Crystal & System & Functional & Remark & Result \\
\hline
H-transfer step from adsorbed CH$_3$NC(CH$_3$)NCH$_2$ to the Ni(111) surface, CH$_3$NC(CH$_3$)NCH$_2$* → CH$_3$NC(CH$_3$)NCH* + H* & - & RPBE//rev-vdW-DF2 & - & activation barrier from the adsorbed reactant 0.68 eV; energy of the transition state relative to the gas-phase reactant -0.34 eV \\
clean W(100) & one impact of a neutral 15 eV He atom, target at 0 K, bombarded at normal incidence, line of incidence 0.81 Å from W in the surface plane and 1.67 Å from W 1.5 Å beneath it, depth zero at the highest host atom, negative on the vacuum side & r2SCAN molecular dynamics & one trajectory, not a mean & distance from the projectile to its nearest atom (at 14.1 fs) 1.64 Å; distance from the projectile to its nearest atom (at 16.8 fs) 2.09 Å; distance from the projectile to its nearest atom (at 22.5 fs) 1.36 Å; distance from the projectile to its nearest atom (at 28.5 fs) 1.98 Å; distance from the projectile to its nearest atom (at 31.1 fs) 2.57 Å; distance from the projectile to its nearest atom (at 36.1 fs) 3.67 Å \\